Compound; Symmetry; Case; Theory; Surface energy [J/m²]
(0 1 0) As1 In6 P5 surface; Cm, no. 8; 18.8 Å thick; PBEsol; 0.7
ZrTaMo; Cmmm; (010) surface, 6.9 Å film; SevenNet-l3i5 (machine-learned potential); 1.5